DFT results

The reaction Ru(tmm)(CO)3 → Ru(tmm)(CO)2* + CO (Ru(tmm)(CO)3 = tricarbonyl(trimethylenemethane)ruthenium) on bare a-Al2O3 (1.11 nm² periodic slab, gas held at 10 Pa) was studied in transition-state theory on optB88-vdW//r2SCAN+rVV10 (remark: r2SCAN+rVV10 missed its lab check on sticking probabilities; one patch of a glass that a learned potential made; the adsorbed molecule has a nearly broken bond), where its Arrhenius activation energy of the reaction from the adsorbed state (250 °C) equals 1.29 eV and its log10 of the rate constant of the reaction from the adsorbed state in s⁻¹ (250 °C) equals 2.3.
Within RPBE//r2SCAN+rVV10, RuO4 adsorbed on bare Cu(110) (1.08 nm² cell) (remark: not checked against measurements) is found to have a molecular adsorption energy (negative if bound) of -1.61 eV.
Within HSE06-D3(BJ)//r2SCAN+rVV10, the reaction O-H* + Ru(tmm)(CO)3 → O-Ru(CO)3(tmm·H)* (Ru(tmm)(CO)3 = tricarbonyl(trimethylenemethane)ruthenium) at a full inhibitor layer of aniline (bound by aniline + OH* → C6H6N* + H2O; 3.6 per nm²), less one molecule per cell, on wurtzite CoO(0001) with 5.7 bridging OH per nm² (a model of cobalt's native oxide) (1.40 nm² cell) (remark: not checked against measurements; a higher saddle may lie on the way; an unconfirmed saddle) is found to have a transition-state energy (relative to the separated reactants) of 0.58 eV, an activation barrier (from the adsorbed state) of 1.33 eV and a shift of the transition-state energy by the inhibitor (inhibited less uninhibited surface, each at its best site) of 0.21 eV.
H2 adsorbed on TiN(111), with a full layer of O in the places of the next N, and H on one O in three, carrying the product of O-H* + Mo(NMe2)4 → O-Mo(NMe2)3* + HNMe2 (0.93 nm² cell) was studied in r2SCAN+rVV10 (remark: the precursor's own reaction is doubtful), where its shortest distance from the molecule's H to the surface's O equals 2.40 Å and its net Bader charge of the adsorbed molecule equals 0.00 e.